Calculations on Zr2O2TeS (Cm) with MS-PBEl (remark: doubtful: it includes the strain energy of another functional's geometry) yield a ΔE_mix vs. P63mc ZrOTe and P63mc ZrOS of 36.73 meV atom⁻¹.